Task: estimate the Boltzmann transport with scattering in proportion to the density of states (r2SCAN's bands fitted to HSE06's, with spin-orbit coupling) result for TlBiS4 (Pcca, no. 54) (temperature: 900, bands: hse06).
Answer: thermopower of the undoped material at 900 K with DOS-proportional scattering 274 μV/K